DFT results

Crystal & Symmetry & System & Method & Remark & Result \\
\hline
Y2Zr2O7 & Fd-3m & - & HSE & - & calculated band gap 4.4 eV \\
Ca$_3$Ni$_8$In$_4$ & P6$_3$mc & - & r2SCAN+rVV10 & - & shear modulus 39 GPa; Young's modulus 104 GPa \\
CuHg2Te3 & Imm2 & (130) surface & r2SCAN+rVV10 & - & surface energy 0.4 J/m2 \\
ordered MgSe$_{0.75}$S$_{0.25}$ & R3m & - & HSE & - & formation energy -1.4 eV/atom \\
K2NdBr5 & Pnma & - & r2SCAN+rVV10 & - & density 4.13 g/cm³; energy above competing phases -48 meV/atom \\
CdWN$_2$(0001) surface & P6$_3$/mmc & - & r2SCAN+rVV10 & - & surface energy 1.2 J/m2 \\
HoPdIn & P$\bar{6}$2m & - & r²SCAN & - & volume 21 Å³/atom \\
ordered Ga$_{0.5}$Al$_{0.5}$As$_{0.5}$P$_{0.5}$ & Pmm2 & - & r2SCAN+rVV10 & - & flatness of the equilibrium shape 1.01 \\
ZnMoB$_4$C$_{16}$N$_{16}$ & P$\bar{3}$m1 & - & r2SCAN+rVV10 & - & bulk modulus 22 GPa \\
PrThRh2 & Amm2 & neutral Pr vacancy & r²SCAN & 4f moments left out & change of the net moment by a vacancy 0.00 μB \\
Zr$_2$Be$_{17}$(02$\bar{2}$1) surface & R$\bar{3}$m & - & r2SCAN+rVV10 & - & surface energy 3.0 J/m2 \\
Fe$_3$Pd$_2$(105) surface & I4/mmm & - & r²SCAN & - & work function 4.6 eV \\
Bi$_7$Ta$_3$O$_{18}$ & P1 & Mn in an interstitial position (Mn$_{\mathrm{i}}$) & r2SCAN, against HSE06's band edges & - & defect's deepest level, from the nearer band edge 1.74 eV \\
Ti$_6$Ga$_2$C(10$\bar{1}$0) surface & P$\bar{3}$m1 & - & r²SCAN & - & surface energy 1.8 J/m2 \\
Mn$_3$WO$_6$(11$\bar{2}$0) surface & R$\bar{3}$ & - & r2SCAN+U+rVV10 & - & surface energy 1.1 J/m2 \\
Fe3Zn2 & P-1 & - & r²SCAN & - & mean energy of a set of vacancies 1.36 eV \\